{"compound": "K2AgPtCl6", "space_group": "P21/c", "method": "HSEsol", "largest atomic moment [μB]": 0.49, "magnetisation [T]": 0.00}
{"compound": "CdFeF6", "space_group": "P-31c", "method": "r2SCAN+U", "largest atomic moment [μB]": 3.35, "magnetisation [T]": 0.44, "lead of parallel spins over the best other order [meV per magnetic atom]": 6}